β-silicon carbide, aluminum on the carbon site (Al$_{C}$), defect charge +1, spin moment 2 μ$_B$, concentration 1·10²⁰ cm⁻³, neglecting scattering by free electrons and holes; PBEsol (partly with r2SCAN force constants) + T-matrix and Boltzmann transport (remark: the same calculation in r2SCAN missed its lab check on dopants that give free carriers; leaves out scattering by the defect's spin or reorientation; rough, as its electronic state depends on the k-points; sensitive to a small gap between the defect's levels); average phonon-defect scattering rate at 2 THz due to the mass difference only: 0.022 ns⁻¹; average phonon-defect scattering rate at 3 THz due to the mass difference only: 0.12 ns⁻¹; average phonon-defect scattering rate at 4 THz due to the mass difference only: 0.45 ns⁻¹; average phonon-defect scattering rate at 6 THz due to the mass difference only: 3.6 ns⁻¹; average phonon-defect scattering rate at 8 THz due to the mass difference only: 17 ns⁻¹; average phonon-defect scattering rate at 12 THz due to the mass difference only: 9.2 ns⁻¹